Simulation summary

- Nb1 O8 Ti2 W1 (space group No. 6), (001) plane strained biaxially by -1%: RPBE density of states within about 0.4 eV of the Fermi level 0.410 states/eV per atom
- ordered Si$_{2.5}$Ge$_{0.5}$C$_{2}$ (space group No. 82): rSCAN hole mass (harmonic mean over directions) 0.609 m_e
- B4 Sn1 Zn1 (space group No. 47), at 16 GPa: r²SCAN volume 9.6 Å³ per atom
- FePdAs2Se2 (space group P21), +3% shear strain between [100] and [010]: PET-OMAD-S (machine-learned potential) energy relative to the unstrained cell 3.184 meV/atom, shear stress 2.004 GPa
- Fe1 Ni1 O4 Sr1 (space group No. 8): PBE+U largest spin moment on one atom 4.140 μB
- Br2 Mo1 O2 (space group No. 9), +4.5% shear, axes [001] and [010]: HSE06@PBE calculated smallest direct gap 2.317 eV
- CoFe (space group R-3m), on the lattice of PtFe: PBEsol mean distance to the nearest neighbour 2.660 Å, mean distance from the Co site to its 12 nearest neighbours 2.674 Å
- ordered Ge$_{0.1}$Si$_{0.9}$ (space group No. 160), +2% strain applied along the [1$\bar{1}$00] axis: PBEsol calculated band gap 0.35 eV
- Bi1 Pb1 (space group No. 12): PBE volume 35.0 Å³ per atom
- Al8 Co3 Pt5 (space group No. 47): PBE (remark: doubtful: it includes the strain energy of another functional's geometry) formation energy -0.77 eV per atom
- Mg1 N2 Si1 (space group No. 160), keeping the MgGeN$_{2}$ lattice: HSE03 calculated band gap 2.23 eV [observed: unstrained Mg1 N2 Si1 (Pna21): band gap 5.6 eV (X-ray emission and absorption)]
- Ag2 Al9 Cu1 (space group No. 123): PET-OMat-S (machine-learned potential) elastic constant C44 2.84 GPa, Poisson's ratio (Hill average) 0.456, longitudinal speed of sound in a polycrystal 4.437 km/s, transverse speed of sound in a polycrystal 1.259 km/s, elastic Debye temperature 168.6 K
- Hf1 S4 Sn1 (space group No. 51): SCAN (remark: doubtful: it includes the strain energy of another functional's geometry) energy relative to the I-4m2 order -1.686 meV/atom
- O1 Pb1, nanosheet, uniaxially strained in-plane by -3%, normal to a shortest lattice vector: PBEsol ionization potential 4.70 eV
- ordered Hf$_{0.6}$Zr$_{0.4}$S$_{2}$, nanosheet, uniaxial strain of +1.5% parallel to the shortest primitive vector: GLLB-SC calculated band gap 2.51 eV
- SnGeO4 (space group Pmn21), +1% uniaxial strain along [100]: revPBE+D3 calculated smallest direct gap 0.571 eV